formula  system  method  remark  result
[Sr(C4H4O6)(H2O)6] = [Sr(C4H4O6)(OH)(H2O)5]⁻ + H⁺ in aqueous solution  ligand, in any protonation state: L-tartrate  r2SCAN-D4/SMD//B3LYP-D4 with no outer waters and a literature proton hydration energy  the same calculation in ωB97M-V/SMD missed its lab check; the method's mean absolute error on like measurements is 4.0 log units  dissociation constant (pKa, 25 °C) 17.9
reaction [Fe(NO3)(H2O)5]⁺(aq) ⇌ [Fe(NO3)(OH)(H2O)4](aq) + H⁺(aq)  ligand, in any protonation state: nitrate  LC-ωPBE-D3(BJ)/SMD//B3LYP-D4 with no outer waters and a literature proton hydration energy  the same calculation in ωB97M-V/SMD missed its lab check; the method's mean absolute error on like measurements is 4.1 log units  dissociation constant (pKa, 25 °C) 10.4
[As(H3SiO4)(OH)2] = [As(H2SiO4)(OH)2]⁻ + H⁺ in aqueous solution  ligand, in any protonation state: silicate  PBE0-D3(BJ)/SMD//B3LYP-D4 with no outer waters and a literature proton hydration energy  the same calculation in ωB97M-V/SMD missed its lab check; the method's mean absolute error on like measurements is 4.1 log units  dissociation constant (pKa, 25 °C) 12.6
[Sn(C6H4O2)(OH)2(H2O)2] = [Sn(C6H4O2)(OH)3(H2O)]⁻ + H⁺ in aqueous solution  ligand, in any protonation state: catecholate  PBE0-D3(BJ)/SMD//B3LYP-D4 with no outer waters and a literature proton hydration energy  the same calculation in ωB97M-V/SMD missed its lab check; the method's mean absolute error on like measurements is 4.1 log units  dissociation constant (pKa, 25 °C) 3.6
[La(C2H5O7P2)(H2O)5] = [La(C2H4O7P2)(H2O)5]⁻ + H⁺ in aqueous solution  ligand, in any protonation state: 1-hydroxyethane-1,1-diphosphonate  PBE0-D3(BJ)/SMD//B3LYP-D4 with no outer waters and a literature proton hydration energy  the same calculation in ωB97M-V/SMD missed its lab check; the method's mean absolute error on like measurements is 4.1 log units  dissociation constant (pKa, 25 °C) 11.9
ionization of the monoanion [Ta(HPO4)(OH)4(H2O)]⁻ to the dianion [TaO(HPO4)(OH)3(H2O)]²⁻ and H⁺ in aqueous media  ligand, in any protonation state: phosphate  ωB97M-V/SMD//B3LYP-D4 with no outer waters and a literature proton hydration energy  this method missed its lab check; the method's mean absolute error on like measurements is 4.1 log units  dissociation constant (pKa, 25 °C) 5.2; standard reaction free energy ΔG° at 25 °C 29.5 kJ mol⁻¹
aqueous equilibrium [Ba(C6H5O7)(H2O)5]⁻ + 2 H2O ⇌ [Ba(C6H5O7)(OH)(H2O)6]²⁻ + H⁺  ligand, in any protonation state: citrate  LC-ωPBE-D3(BJ)/SMD//B3LYP-D4 with no outer waters and a literature proton hydration energy  the same calculation in ωB97M-V/SMD missed its lab check; the method's mean absolute error on like measurements is 4.1 log units  dissociation constant (pKa, 25 °C) 23.7
the aqueous equilibrium [In(C4H4O6)(H2O)4]⁺ + H2O ⇌ [In(C4H4O6)(OH)(H2O)4] + H⁺  ligand, in any protonation state: L-tartrate  ωB97M-V/SMD//B3LYP-D4 with 12 explicit outer waters  this method missed its lab check; the method's mean absolute error on like measurements is 1.6 log units  dissociation constant (pKa, 25 °C) 1.4; standard reaction free energy ΔG° at 25 °C 8.0 kJ mol⁻¹
aqueous equilibrium [Co(C10H12N2O8)(H2O)]²⁻ ⇌ [Co(C10H12N2O8)(OH)]³⁻ + H⁺  ligand, in any protonation state: ethylenediaminetetraacetate  r2SCAN-D4/SMD//B3LYP-D4 with 12 explicit outer waters  the same calculation in ωB97M-V/SMD missed its lab check; the method's mean absolute error on like measurements is 2.6 log units  dissociation constant (pKa, 25 °C) 12.8
the aqueous equilibrium [Ce(C6H4O2)2(H2O)4]⁻ ⇌ [Ce(C6H4O2)2(OH)(H2O)]²⁻ + 2 H2O + H⁺  ligand, in any protonation state: catecholate  PBE0-D3(BJ)/SMD//B3LYP-D4 with no outer waters and a literature proton hydration energy  the same calculation in ωB97M-V/SMD missed its lab check; the method's mean absolute error on like measurements is 4.1 log units  dissociation constant (pKa, 25 °C) 12.8
dissociation equilibrium [Hf(C4H4O6)(H2O)6]²⁺ ⇄ H⁺ + [Hf(C4H3O6)(H2O)5]⁺ + H2O in aqueous medium  ligand, in any protonation state: L-tartrate  LC-ωPBE-D3(BJ)/SMD//B3LYP-D4 with no outer waters and a literature proton hydration energy  the same calculation in ωB97M-V/SMD missed its lab check; the method's mean absolute error on like measurements is 4.1 log units  dissociation constant (pKa, 25 °C) -3.2
reaction [Ce(C6H6O7)(H2O)6]⁺(aq) ⇌ [Ce(C6H5O7)(H2O)6](aq) + H⁺(aq)  ligand, in any protonation state: citrate  PBE0-D3(BJ)/SMD//B3LYP-D4 with 12 explicit outer waters  the same calculation in ωB97M-V/SMD missed its lab check; the method's mean absolute error on like measurements is 2.2 log units  dissociation constant (pKa, 25 °C) 1.2
ionization of the monoanion [Au(SO4)(H2O)]⁻ to the dianion [Au(SO4)(OH)]²⁻ and H⁺ in aqueous media  ligand, in any protonation state: sulfate  LC-ωPBE-D3(BJ)/SMD//B3LYP-D4 with no outer waters and a literature proton hydration energy  the same calculation in ωB97M-V/SMD missed its lab check; the method's mean absolute error on like measurements is 4.1 log units  dissociation constant (pKa, 25 °C) 6.6
H⁺-releasing reaction of aqueous [As(HPO4)(OH)4]⁻ to [AsO2(HPO4)(OH)]²⁻ + H2O + H⁺  ligand, in any protonation state: phosphate  ωB97M-V/C-PCM//B3LYP-D4 with no outer waters and a literature proton hydration energy  the same calculation in ωB97M-V/SMD missed its lab check  dissociation constant (pKa, 25 °C) 3.0
dissociation equilibrium [Hf(H3SiO4)(OH)(H2O)5]²⁺ ⇄ H⁺ + [Hf(H3SiO4)(OH)2(H2O)3]⁺ + H2O in aqueous medium  ligand, in any protonation state: silicate  ωB97M-V/C-PCM//B3LYP-D4 with no outer waters and a literature proton hydration energy  the same calculation in ωB97M-V/SMD missed its lab check  dissociation constant (pKa, 25 °C) -7.9
formation of neutral [Pb(C2H3O2)(OH)(H2O)] plus H2O and H⁺ from the [Pb(C2H3O2)(H2O)3]⁺ cation in water  ligand, in any protonation state: acetate  ωB97M-V/SMD//B3LYP-D4 with no outer waters and a literature proton hydration energy  this method missed its lab check; the method's mean absolute error on like measurements is 4.1 log units  dissociation constant (pKa, 25 °C) 6.4; standard reaction free energy ΔG° at 25 °C 36.5 kJ mol⁻¹